DFT results

Within hybrid DFT (HSE06), a 2D sheet of GeSSe is found to have a calculated widest gap near the Fermi level of 1.477 eV and a calculated gap between filled and empty levels of 1.477 eV.
Within r2SCAN+D3(BJ), a 2D sheet of Mo3Nb2S7Se3 in Cm, #8 (1L nanosheet) is found to have a formation energy of -0.97 eV per atom.
an AlCuTi2(001) slab in P2_1/m, #11 (7.5 Å thick film) was studied in DFT (r2SCAN), where its surface energy equals 2.56 J/m².
Cu incorporated on the Si sublattice (next to 6 Co and 3 Ti) in CoSiTi in P-62m, #189 (1-in-9 replacement) was studied in DFT (PBEsol), where its density of states within about 0.4 eV of the Fermi level equals 0.734 states/eV per atom.
Ti incorporated on the Nb sublattice in η-carbide CCr3Nb3 (1-in-12 replacement) was studied in PET-OMat-S (machine-learned potential), where its substitution energy equals -0.34 eV.
S incorporated on the O sublattice (4-fold site) in LaMoO4 in C2/c, #15 (1-in-16 replacement) was studied in hybrid DFT (HSE06), where its density of states within about 0.4 eV of the Fermi level equals 0.003 states/eV per atom, its net spin moment of the cell equals 4 μB and its largest spin moment on one atom equals 0.535 μB.
Within PET-OMAD-S (machine-learned potential), CSi5Sn2 in Cm, #8 is found to have a bulk modulus of 86 GPa.
Within N12, a neutral Mo vacancy (site 2 of 2) in Rb2Mo3As3 in P-6m2 (32-atom cell) is found to have a density of states within about 0.4 eV of the Fermi level of 0.468 states/eV per atom.
Within DFT (PBEsol), the (11-20) surface of MgPb2S3 in P-3m1 (12.0 Å film) (remark: doubtful: the cells may differ in a second way, such as a distortion that only some of them made, so their differences needn't come from the stated change) is found to have an ionization energy of 4.94 eV.
A neutral vacancy on the C sublattice in C2GaMgV4 in P-6m2, #187 (calculated in a cell of 32 atoms) was studied in DFT (PBEsol), where its density of states within about 0.4 eV of the Fermi level equals 0.762 states/eV per atom.
a KCO2H(100) slab in Cmcm, #63 (11.7 Å thick film) was studied in SCAN (remark: doubtful: it includes the strain energy of another functional's geometry), where its surface energy equals 0.33 J/m².
Li incorporated on the Ti sublattice (6-fold site) in C2SiTi3 MAX phase (x_Li = 16.7%) was studied in hybrid DFT (HSE06), where its density of states within about 0.4 eV of the Fermi level equals 0.244 states/eV per atom.
Within hybrid DFT (HSE06), La2AlGa in Cmcm is found to have a transverse speed of sound in a polycrystal of 2.509 km/s and an elastic Debye temperature of 279.4 K.
Mn incorporated on the Be sublattice in zinc-blende BeS in F-43m, #216 (1-in-27 replacement) was studied in DFT (LDA), where its net spin moment of the cell equals 5 μB and its largest spin moment on one atom equals 3.939 μB.
CdGeNa2O4 in I-4, #82 was studied in DFT (LDA), where its calculated smallest direct gap equals 2.279 eV.
Within DFT (PBEsol), Ga4In7Sr3 in P-1, #2 is found to have a density of states within about 0.4 eV of the Fermi level of 0.361 states/eV per atom.
A neutral vacancy on the Al sublattice (next to 2 Ag, 4 Al and 6 Ti) in AgAl4Ti3 in P2/m, #10 (supercell size: 32 atoms, reference: pure elements) was studied in DFT (r2SCAN), where its formation energy equals 2.53 eV.
Cl6PdTl2 in Fm-3m, #225 was studied in rSCAN (remark: doubtful: it includes the strain energy of another functional's geometry), where its formation energy equals -0.90 eV per atom.
A neutral C interstitial defect in Ag6CaIn6 in C2/m, #12 (calculated in a cell of 26 atoms) was studied in DFT (PBEsol), where its density of states within about 0.4 eV of the Fermi level equals 0.320 states/eV per atom.
Within DFT (LDA), In incorporated on the Mg sublattice in antiperovskite CCo3Mg (x_In = 12.5%) is found to have a density of states within about 0.4 eV of the Fermi level of 0.940 states/eV per atom, a spin polarisation near the Fermi level of -17.96 %, a net spin moment of the cell of 5.229 μB and a largest spin moment on one atom of 0.246 μB.
Within DFT (r2SCAN), AlAsB2PSb in Cm, #8 is found to have a bulk modulus of 102 GPa.
Within DFT (r2SCAN), a BiLa6Se5(010) slab in C2/m, #12 (6.5 Å thick film) is found to have a density of states within about 0.2 eV of the Fermi level of 0.588 states/eV per atom.
A neutral vacancy on the Ga sublattice (10-fold site) in CaGa11Pd in P-1, #2 (calculated in a cell of 26 atoms) was studied in hybrid DFT (HSE06), where its density of states within about 0.4 eV of the Fermi level equals 0.296 states/eV per atom.
a CuSi3Y(110) slab in P2/m, #10 (8.4 Å thick film) was studied in DFT (PBEsol), where its surface energy equals 1.14 J/m².
Within PBEsol+DMFT, a CrIr3(0001) slab in P6_3/mmc, #194 (8.5 Å thick film) is found to have a largest lasting moment of a d shell in the paramagnet of 1.874 μB, a largest instantaneous moment of a d shell of 2.801 μB and a mass enhancement of the quasiparticles of 1.837.
Within HISS, Bi substituting for V in A15 V3Pt in Pm-3n (1 in 24) is found to have a density of states within about 0.4 eV of the Fermi level of 0.523 states/eV per atom.
Within hybrid DFT (HSE06), As2Pt2Sr in P2_1/c, #14 is found to have a density of states within about 0.4 eV of the Fermi level of 0.378 states/eV per atom.
Within MACE-MPA-0+D3(BJ) (machine-learned potential), CeH2P2O6 in P-3m1 is found to have a formation energy of -2.29 eV per atom.
Within HISS, a neutral Nb-on-Pd antisite in Ta2Nb5Pd in I4/mmm (32-atom cell) is found to have a density of states within about 0.4 eV of the Fermi level of 0.848 states/eV per atom.
Within hybrid DFT (HSE06), IrY8Zn2 in C2/m, #12 is found to have a density of states within about 0.4 eV of the Fermi level of 0.592 states/eV per atom.
Within DFT (PBEsol), a neutral F vacancy (site 1 of 3) in LaZnF5 in C2/c (28-atom cell) is found to have a net spin moment of the cell of 1 μB and a largest spin moment on one atom of 0.055 μB.
InPdTi6 in Pm-3, #200 was studied in r2SCAN-L, where its density of states within about 0.4 eV of the Fermi level equals 1.295 states/eV per atom.